Computed values

[r2SCAN molecular dynamics] O/Ge(100) at a coverage of 0.8 nm⁻² (substrate initially bare with p(2×2) buckled dimers), recoil ejection of GeO from the surface, outward normal recoil on the GeO moiety as a whole, bridging ligands shared with neighbours included, surface coordination 2 Ge-Ge/1 O-Ge, Ge 0.07 Å down from the highest atom, 1.28 nm² surface cell, 0 K, 5.461 eV, one trajectory: net spin moment inside the atomic spheres of the GeO at 15.89 fs = 0.00 Bohr magnetons, net spin moment inside the atomic spheres of the GeO at 36.34 fs = 0.00 Bohr magnetons, net spin moment inside the atomic spheres of the GeO at 63.34 fs = 0.18 Bohr magnetons, net spin moment inside the atomic spheres of the GeO at 90.34 fs = 0.33 Bohr magnetons, net spin moment inside the atomic spheres of the GeO at 117.34 fs = 0.14 Bohr magnetons, net spin moment inside the atomic spheres of the GeO at 156.34 fs = 0.05 Bohr magnetons